First-principles data

Compound; Case; Theory; Remark; Reaction energy (from the separated reactants to the adsorbed products) [eV]; Reaction energy (from the separated reactants to the separated products) [eV]; Desorption energy of the gaseous product [eV]
Cl-covered m-HfO2(-111) (terminal: 2.3 nm⁻², bridging: 6.9 nm⁻²); reaction Mo(CO)6 → Mo(CO)5* + CO, 1.31 nm² surface unit cell; ωB97M-V//r²SCAN+rVV10; "not checked against measurements; includes the strain of a crowded layer"; 0.36; 0.54; 0.18